formula & space group & case & method & calculated band-gap energy [eV] \\
\hline
SbGa3Se4Te2 & Cm, no. 8 & +1.6% uniaxial strain along [100] & evGW0@r2SCAN & 1.50 \\
Cu4Cd2SnSiS2Se6 & Cm, no. 8 & +2% uniaxial strain along [001] & HSE & 1.18 \\